DFT results

Q: What does r²SCAN + SOC give for mobile electrons in Al$_4$TiO$_8$ (C2/m)?
A: The Seebeck coefficient at 900 K (doping 1e+18 per cm³) is -755 μV/K, the Seebeck coefficient at 900 K (doping 1e+19 per cm³) is -556 μV/K, the Seebeck coefficient at 900 K (doping 1e+20 per cm³) is -357 μV/K and the Seebeck coefficient at 900 K (doping 1e+21 per cm³) is -150 μV/K.

Q: What does r²SCAN + SOC give for mobile electrons in BaGa$_4$O$_7$ (C2/c)?
A: The Seebeck coefficient at 900 K (doping 1e+18 per cm³) is -512 μV/K, the Seebeck coefficient at 900 K (doping 1e+19 per cm³) is -316 μV/K and the Seebeck coefficient at 900 K (doping 1e+20 per cm³) is -139 μV/K.

Q: What does r²SCAN + SOC give for p-type transport in NbFeSb half-Heusler (remark: The undoped crystal's own electrons and holes change the coefficient by 10 μV/K or more up to 10¹⁸ per cm³ at 600 K and up to 10¹⁹ at 900 K, and the second set's often at heavier doping and lower temperature too. Those values, of which some even have their sign reversed, hang on the gap, and on giving electrons and holes the same relaxation time. HSE06 gives these bands a gap of 1.25 eV)?
A: The Seebeck coefficient at 900 K (doping 1e+18 per cm³) is -97 μV/K, the Seebeck coefficient at 900 K (doping 1e+19 per cm³) is 422 μV/K, the Seebeck coefficient at 900 K (doping 1e+20 per cm³) is 422 μV/K and the Seebeck coefficient at 900 K (doping 1e+21 per cm³) is 233 μV/K.

Task: estimate the HSE06 + SOC result for electrons in RbLi(NH2)2 (Pnma).
Answer: Seebeck coefficient at 900 K (doping 1e+18 per cm³) -544 μV/K, Seebeck coefficient at 900 K (doping 1e+19 per cm³) -347 μV/K and Seebeck coefficient at 900 K (doping 1e+20 per cm³) -165 μV/K